Simulation summary

[r2SCAN with HSE06 band edges] Ga4CdAs4S (R3m, No. 160), Va_Cd defect (remark: further charges may be stable): number of unpaired electrons in the -1 charge state = 1, number of unpaired electrons in the -2 charge state = 0.00
[r2SCAN with HSE06 band edges] BaZnCO3F2 (P6_3/m, No. 176), Va_Ba defect: number of unpaired electrons in the -1 charge state = 1, number of unpaired electrons in the -2 charge state = 0.00
[r2SCAN with HSE06 band edges] MgSnN2 (magnesium tin nitride) (I-42d, No. 122), Al_Sn defect (remark: further charges may be stable): number of unpaired electrons in the 0 charge state = 1, number of unpaired electrons in the -1 charge state = 0.00
[r2SCAN with HSE06 band edges] columbite-type zinc metavanadate, Li_Zn defect: number of unpaired electrons in the 0 charge state = 1, number of unpaired electrons in the -1 charge state = 0.00
[r2SCAN with HSE06 band edges] Cu2InBSe4 (I-4), In vacancy: number of unpaired electrons in the -2 charge state = 1, number of unpaired electrons in the -3 charge state = 0.00
[r2SCAN with HSE06 band edges] Ag2ZnSiS4 (Pmn21), Si vacancy: number of unpaired electrons in the +2 charge state = 0.00, number of unpaired electrons in the +1 charge state = 1, number of unpaired electrons in the 0 charge state = 0.00, number of unpaired electrons in the -1 charge state = 1, number of unpaired electrons in the -2 charge state = 0.00, number of unpaired electrons in the -4 charge state = 0.00
[r2SCAN with HSE06 band edges] MgGa2O4 (P4122), interstitial Ga: number of unpaired electrons in the +3 charge state = 0.00, number of unpaired electrons in the +2 charge state = 1, number of unpaired electrons in the +1 charge state = 0.00
[r2SCAN with HSE06 band edges] M'-LuTaO4 (P2/c), Zr on Lu's site: number of unpaired electrons in the +1 charge state = 0.00, number of unpaired electrons in the 0 charge state = 1, number of unpaired electrons in the -1 charge state = 0.00
[r2SCAN with HSE06 band edges] alpha-quartz SiO2 (P3221), interstitial O: number of unpaired electrons in the +1 charge state = 1, number of unpaired electrons in the 0 charge state = 0.00, number of unpaired electrons in the -1 charge state = 1, number of unpaired electrons in the -2 charge state = 0.00
[r2SCAN with HSE06 band edges] Ga4TiO8 (C2/m), Ni on Ga's site, site 4i at 0.24 0 0.64 (remark: further charges may be stable): number of unpaired electrons in the +1 charge state = 0.00, number of unpaired electrons in the 0 charge state = 1, number of unpaired electrons in the -1 charge state = 2
[r2SCAN with HSE06 band edges] LiMg4Os2H13 (lithium magnesium osmium hydride) (P6_3/mmc, No. 194), Va_H defect, on the 2b lattice site at 0, 0, 0.25 (remark: further charges may be stable): number of unpaired electrons in the +1 charge state = 0.00, number of unpaired electrons in the 0 charge state = 1, number of unpaired electrons in the -1 charge state = 0.00
[r2SCAN+rVV10 with HSE06 band edges] BaSr2As2 (barium strontium arsenide) (P-3m1, No. 164), Co_Sr defect: number of unpaired electrons in the +1 charge state = 4, number of unpaired electrons in the 0 charge state = 3, number of unpaired electrons in the -1 charge state = 2
[r2SCAN with HSE06 band edges] inverse spinel magnesium orthostannate (Imma, No. 74), Mg_i defect (remark: further charges may be stable): number of unpaired electrons in the +2 charge state = 0.00, number of unpaired electrons in the +1 charge state = 1
[r2SCAN+rVV10 with HSE06 band edges] SrAl2Se4 (strontium aluminum selenide) (Cccm, No. 66), Fe_Al defect: number of unpaired electrons in the +1 charge state = 4, number of unpaired electrons in the 0 charge state = 5, number of unpaired electrons in the -1 charge state = 4, number of unpaired electrons in the -2 charge state = 3
[r2SCAN with HSE06 band edges] Cd5OS4 (I-4m2), N on O's site: number of unpaired electrons in the 0 charge state = 1, number of unpaired electrons in the -1 charge state = 0.00
[r2SCAN with HSE06 band edges] Ba8Al10O41B12 (P-1, No. 2), La_Ba defect, Wyckoff site 2i, x = 0.3, y = 0.93, z = 0.85 (remark: further charges may be stable): number of unpaired electrons in the +1 charge state = 0.00, number of unpaired electrons in the 0 charge state = 1
[r2SCAN with HSE06 band edges] WZnO3F2 (Cmcm, No. 63), Li_Zn defect (remark: further charges may be stable): number of unpaired electrons in the 0 charge state = 1, number of unpaired electrons in the -1 charge state = 0.00
[r2SCAN with HSE06 band edges] Ca3Al2As4 (calcium aluminum arsenide) (C2/c, No. 15), Va_As defect, 8f site at (0.15, 0.09, 0.94) (remark: further charges may be stable): number of unpaired electrons in the +1 charge state = 0.00, number of unpaired electrons in the 0 charge state = 1, number of unpaired electrons in the -1 charge state = 0.00, number of unpaired electrons in the -2 charge state = 1, number of unpaired electrons in the -3 charge state = 0.00
[r2SCAN+rVV10 with HSE06 band edges] Ba4TiSb4 (barium titanium antimonide) (P4_2/nmc, No. 137), Sb_i defect (remark: further charges may be stable): number of unpaired electrons in the +3 charge state = 0.00, number of unpaired electrons in the +2 charge state = 1, number of unpaired electrons in the +1 charge state = 0.00, number of unpaired electrons in the 0 charge state = 1, number of unpaired electrons in the -1 charge state = 0.00
[r2SCAN with HSE06 band edges] BaCuScS3 (barium copper scandium sulfide) (Cmcm, No. 63), Zr_Sc defect (remark: further charges may be stable): number of unpaired electrons in the +1 charge state = 0.00, number of unpaired electrons in the 0 charge state = 1
[r2SCAN with HSE06 band edges] BeAg2SiSe4 (I-4, No. 82), Si_Se defect (remark: further charges may be stable): number of unpaired electrons in the +1 charge state = 1, number of unpaired electrons in the 0 charge state = 0.00, number of unpaired electrons in the -1 charge state = 1, number of unpaired electrons in the -2 charge state = 0.00
[r2SCAN with HSE06 band edges] IrS2 (iridium(IV) sulfide) (Pnma, No. 62), F_S defect, on the 4c site with fractional coordinates (0.49, 0.25, 0.72): number of unpaired electrons in the +1 charge state = 0.00, number of unpaired electrons in the 0 charge state = 1, number of unpaired electrons in the -1 charge state = 0.00
[r2SCAN with HSE06 band edges] Hf2Pd2AlSb (hafnium palladium aluminum antimonide) (I-42d, No. 122), Va_Al defect: number of unpaired electrons in the +3 charge state = 0.00, number of unpaired electrons in the +2 charge state = 1, number of unpaired electrons in the 0 charge state = 3, number of unpaired electrons in the -1 charge state = 2
[r2SCAN with HSE06 band edges] Li3NbO4 (I-43m), W on Nb's site: number of unpaired electrons in the +1 charge state = 0.00, number of unpaired electrons in the 0 charge state = 1, number of unpaired electrons in the -1 charge state = 0.00